{"compound": "the reaction SiBr2N(CH3)2* → N(CH3)2* + SiBr2* on Si-terminated ZrSi2(021) (axes c < a < b)", "method": "r²SCAN+rVV10//rev-vdW-DF2", "remark": "not checked against measurements", "surface reaction energy ΔE, each adsorbate in its own cell [eV]": -0.64}
{"compound": "splitting of adsorbed Ti(CH3) into adsorbed Ti(CH2) and one hydrogen adatom on the silicon-terminated (210) face of TiSi (axis lengths b < c < a)", "method": "r²SCAN+rVV10//rev-vdW-DF2", "remark": "this method puts whole depositions too far uphill", "surface reaction energy ΔE, each adsorbate in its own cell [eV]": 0.41}
{"compound": "loss of one O atom from adsorbed RuOF3 to the Ru(0001) surface, leaving RuF3* and O*", "method": "optB88-vdW//rev-vdW-DF2", "remark": "this method puts whole depositions too far uphill", "surface reaction energy ΔE, each adsorbate in its own cell [eV]": -0.80}
{"compound": "*NH3 + *I → *NH2 + *HI on Co(0001)", "method": "RPBE//rev-vdW-DF2", "remark": "not checked against measurements", "surface reaction energy ΔE, each adsorbate in its own cell [eV]": 2.12}
{"compound": "the reaction NH3* + O* → NH2* + OH* on Mo(110)", "method": "rev-vdW-DF2", "remark": "not checked against measurements", "surface reaction energy ΔE, each adsorbate in its own cell [eV]": 0.29}
{"compound": "surface reaction IrCl3(ads) + Si(CH3)3(ads) → IrCl2(ads) + SiCl(CH3)3(ads) on Ir(111)", "method": "r²SCAN+rVV10//rev-vdW-DF2", "remark": "this method puts whole depositions too far uphill; a bond is so stretched that an adsorbate may be little more than its pieces", "surface reaction energy ΔE, each adsorbate in its own cell [eV]": 0.53}
{"compound": "bare W(110) surface", "system": "reaction Ru(EtCp)(NC4H4) → Ru(EtCp)* + NC4H4* (Ru(EtCp)(NC4H4) = (ethylcyclopentadienyl)(pyrrolyl)ruthenium), 1.13 nm² cell", "method": "RPBE//r²SCAN+rVV10", "remark": "not checked against measurements", "reaction energy before product desorption, relative to the separated reactants, with the surface annealed [eV]": -2.30}
{"compound": "CH3CH2CH2C* → CH3CH2CHC* + H* on Al/Ir-terminated IrAl(110)", "method": "r²SCAN+rVV10//rev-vdW-DF2", "remark": "not checked against measurements", "surface reaction energy ΔE, each adsorbate in its own cell [eV]": -0.17}
{"compound": "dissociation of cyclo[CH(SiH)CHCHCHCH]* into cyclo[CH(Si)CHCHCHCH]* and H* on Si-terminated C54-TiSi2(111)", "method": "rev-vdW-DF2", "remark": "not checked against measurements", "surface reaction energy ΔE, each adsorbate in its own cell [eV]": -0.02}
{"compound": "amorphous Al2O3 with 7.2 OH per nm²", "system": "reaction [C2H2N3]H* + MoCl5 → [C2H2N3]MoCl4* + HCl at a full inhibitor layer of 1,2,4-triazole (bound by triazole + OH* → C2H2N3* + H2O; 2.7 per nm²), less one molecule per cell,, 1.11 nm² cell", "method": "rev-vdW-DF2//r²SCAN+rVV10", "remark": "not checked against measurements; one patch of a glass that a learned potential made; the slab has a lower form", "overall reaction energy, separated reactants to separated products [eV]": 1.10}
{"compound": "reaction Mo(N(CH3)2)3* → Mo(N(CH3)2)2* + N(CH3)2* on Si-terminated tetragonal MoSi2(112)", "method": "rev-vdW-DF2", "remark": "this method puts whole depositions too far uphill", "surface reaction energy ΔE, each adsorbate in its own cell [eV]": -1.00}
{"compound": "Si(100)(2×1) saturated with one NH2/H pair per dimer (all NH2 on one side of the row)", "system": "reaction BuSH → SBu* + H* (by S-H scission, opening one of the surface's Si-Si bonds; BuSH = butanethiol), 1.18 nm² cell", "method": "ωB97M-V//r²SCAN+rVV10", "remark": "not checked against measurements", "ΔE_rxn (separated reactants → adsorbed products) [eV]": -1.01}
{"compound": "PSG with a cation fraction P/(P + Si) of 1/9 (model Si32P4O74)", "system": "reaction Si-O + HF → Si-F + H-O of one molecule with one Si-O bond, at one 1.63 Å bond picked for a low transition state, with the attacked Si bonded to 4 O, and the leaving O to 2 Si at an angle of 127° to the bond", "method": "PBE0-D3(BJ) on r²SCAN+rVV10 geometries", "remark": "the same calculation in r2SCAN+rVV10 missed its lab check on reaction energies; the glass is a bond-switching model", "overall reaction energy from the free gas molecule and guest-free glass to the product (negative if downhill) [eV]": -0.38}
{"compound": "the reaction Ti(N(CH3)2)(NH3)(Cp)* → Ti(NH3)(Cp)* + N(CH3)2* on N/Ti-terminated TiN(100)", "method": "r²SCAN+rVV10//rev-vdW-DF2", "remark": "this method puts whole depositions too far uphill", "surface reaction energy ΔE, each adsorbate in its own cell [eV]": 1.01}
{"compound": "isomerization of cyclic C5* to CCCCC* over Rh(211)", "system": "ring-C5: a ring of bare carbon atoms", "method": "optB88-vdW//rev-vdW-DF2", "remark": "not checked against measurements; the surface itself rearranges", "surface reaction energy ΔE, each adsorbate in its own cell [eV]": -1.33}
{"compound": "the reaction CH3* → CH2* + H* on Ni-terminated δ-Ni2Si(100) (axes b < a < c)", "method": "rev-vdW-DF2", "remark": "not checked against measurements", "surface reaction energy ΔE, each adsorbate in its own cell [eV]": 0.46}
{"compound": "amorphous HfO2 film surface with an areal OH density of 6.7/nm²", "system": "reaction O-H* + HfCl4 → O-HfCl3* + HCl at a full inhibitor layer of benzenethiol (bound by PhSH + OH* → C6H5S* + H2O; 4.2 per nm²), less one molecule per cell,, 1.19 nm² cell", "method": "optB88-vdW//r²SCAN+rVV10", "remark": "not checked against measurements; one patch of a glass that a learned potential made", "overall reaction energy, separated reactants to separated products [eV]": 0.44}
{"compound": "*NH3 + *F → *NH2 + *HF on Cu(111)", "method": "r²SCAN+rVV10//rev-vdW-DF2", "remark": "not checked against measurements", "surface reaction energy ΔE, each adsorbate in its own cell [eV]": 0.98}
{"compound": "formation of surface-bound ethylcyclopentadienyl and SiI from adsorbed cyclo[C(CH2CH3)(SiI)CHCHCHCH] on the Si termination of CoSi2(111)", "method": "rev-vdW-DF2", "remark": "not checked against measurements", "surface reaction energy ΔE, each adsorbate in its own cell [eV]": -0.21}
{"compound": "dissociation of adsorbed RuH2(PF3)2 into adsorbed RuH2(PF3) and adsorbed PF3 on the Ru/Si-terminated (110) surface of CsCl-type RuSi", "method": "rev-vdW-DF2", "remark": "this method puts whole depositions too far uphill", "surface reaction energy ΔE, each adsorbate in its own cell [eV]": 0.00}
{"compound": "CH3N(C)CHCH2* → CH3N(C)CHCH* + H* on Al/Co-terminated CoAl(110)", "method": "optB88-vdW//rev-vdW-DF2", "remark": "not checked against measurements; the program warned about an electronic state", "surface reaction energy ΔE, each adsorbate in its own cell [eV]": -0.66}
{"compound": "methylated amorphous SiO2 (a model of SiOCH), with 2.8 Si-CH3 and 1.4 OH per nm²", "system": "reaction O-H* + Hf(MeCp)2Me(OMe) → O-Hf(MeCp)2Me* + MeOH (Hf(MeCp)2Me(OMe) = methoxo(methyl)bis(methylcyclopentadienyl)hafnium), 1.45 nm² cell", "method": "r²SCAN+rVV10", "remark": "not checked against measurements; one patch of a glass that a learned potential made; the slab may have a lower form", "ΔE_rxn (separated reactants → adsorbed products) [eV]": -0.72, "overall reaction energy, separated reactants to separated products [eV]": -0.53, "annealed-surface reaction energy, separated reactants to separated products [eV]": -0.81, "gaseous product desorption energy [eV]": 0.19}
{"compound": "amorphous Si3N4 surface with 4.3 F/nm² and 4.3 NH/nm²", "system": "etch step (*N)3SiF + HF(g) → (*N)2SiF2 + *NH (HF breaking the Si-N back bond), at the Si that starts bonded to F at 1.58, N at 1.73, N at 1.77 and N at 1.80 Å, whose 1.80 Å bond breaks, 1.16 nm² cell", "method": "HSE06-D3(BJ)//r²SCAN+rVV10", "remark": "not checked against measurements; its edge-sharing tetrahedra may be unusually reactive; one patch of a glass that a learned potential made; one site of one small amorphous model; the surface is metastable, as it has a lower form", "reaction energy from separated reactants to product [eV]": -1.91}
{"compound": "reaction Ni(acac)* → Ni* + acac* on Al/Ni-terminated NiAl(110) precovered with 6.4 O per nm²", "system": "0.94 nm² cell, acac: acetylacetonate", "method": "optB88-vdW//rev-vdW-DF2", "remark": "this method puts whole depositions too far uphill; the surface itself rearranges; the search may have missed a lower arrangement of the layer", "surface reaction energy ΔE, each adsorbate in its own cell [eV]": 0.31}
{"compound": "Rh(CH2CHCH2)2_ad → Rh(CH2CHCH2)(CH2CCH2)_ad + H_ad on RhSi(011) (MnP-type, Si-terminated, axes b < a < c)", "method": "rev-vdW-DF2", "remark": "this method puts whole depositions too far uphill", "surface reaction energy ΔE, each adsorbate in its own cell [eV]": -0.06}
{"compound": "hydrogenated amorphous silicon carbonitride (a-SiCN:H, 21 at.% H, Si46N32C26H28 cell)", "system": "reaction Si-C + NH3 → Si-NH2 + H-C of one molecule with one Si-C bond, at one 1.91 Å bond picked for a low product, with the attacked Si bonded to 2 N and 2 C, and the leaving C to 1 H and 3 Si at angles of 84°, 114° and 122° to the bond", "method": "rev-vdW-DF2 on r²SCAN+rVV10 geometries", "remark": "the same calculation in r2SCAN+rVV10 missed its lab check on reaction energies; the glass is a bond-switching model; this glass's gap and easiest reactions may be those of defects", "overall reaction energy from the free gas molecule and guest-free glass to the product (negative if downhill) [eV]": -0.93}
{"compound": "Cu2O(100) with 5.6 bridging OH per nm² (a model of copper's native oxide)", "system": "reaction Hf(NEtMe)4 → Hf(NEtMe)3* + NEtMe* (with further changes of bonds; Hf(NEtMe)4 = tetrakis(ethylmethylamido)hafnium), 1.43 nm² cell", "method": "HSE06-D3(BJ)//r²SCAN+rVV10", "remark": "not checked against measurements; other bonds change too", "reaction energy before product desorption, relative to the separated reactants, with the surface annealed [eV]": -2.55}
{"compound": "surface reaction TaCl5(ads) + AlH2(ads) → TaCl4(ads) + AlH2Cl(ads) on Al-terminated Al3Ta(110)", "method": "RPBE//rev-vdW-DF2", "remark": "this method puts whole depositions too far uphill; the program warned about an electronic state", "surface reaction energy ΔE, each adsorbate in its own cell [eV]": -1.51}
{"compound": "SiFI3(a) → SiFI2(a) + I(a) on the Si-terminated (10-12) face of NbSi2", "method": "r²SCAN+rVV10//rev-vdW-DF2", "remark": "not checked against measurements", "surface reaction energy ΔE, each adsorbate in its own cell [eV]": -1.65}
{"compound": "clean InN (11-20)", "system": "reaction Mg (adatom) + In (top layer) → Mg (top layer) + In (adatom) (an adatom's exchange into the top layer), 1.40 nm² cell", "method": "rev-vdW-DF2//r²SCAN+rVV10", "remark": "not checked against measurements", "reaction energy [eV]": -1.19}
{"compound": "reaction of adsorbed Mo(NH)F5 to form adsorbed Mo(HF)NF4 at the molybdenum/nitrogen-terminated (001) face of beta-phase Mo2N", "method": "optB88-vdW//rev-vdW-DF2", "remark": "this method puts whole depositions too far uphill", "surface reaction energy ΔE, each adsorbate in its own cell [eV]": 0.77}
{"compound": "germanium (100) surface, 2×1 dimer reconstruction, with one hydrogen atom on each dimer atom", "system": "reaction Ge-H* + BCl3 → Ge-BCl2* + HCl, 1.28 nm² cell", "method": "ωB97M-V//r²SCAN+rVV10", "remark": "not checked against measurements", "ΔE_rxn (separated reactants → adsorbed products) [eV]": 0.26, "overall reaction energy, separated reactants to separated products [eV]": 0.48, "gaseous product desorption energy [eV]": 0.21}